Q: What does r²SCAN give for nickel replacing aluminum in ScAl in Pm-3m (Δμi ≤ 0 and vacancy E_f ≥ 0 as the only bounds on the rich limits, no limits from other compounds) (remark: not checked against measurements)?
A: The dissolution energy of Ni from bulk Ni (Sc-rich) is -0.78 eV and the dissolution energy of Ni from bulk Ni (Al-rich) is 0.20 eV.

Q: What does r2SCAN+rVV10 on r2SCAN geometries give for interstitially incorporated Ni in amorphous Y2O3 (charge -1, Fermi level at the gap centre, ⟨lowest-energy site⟩ averaged over the simulation cells) (remark: not checked against measurements; a learned potential made the glass; charge or spin leaves the guest in some cells; the glass settled further in some cells; an electronic state is unsure)?
A: The heat of solution relative to bulk Ni is 2.86 eV and the solution energy with a gas-phase Ni atom as reference is -1.99 eV.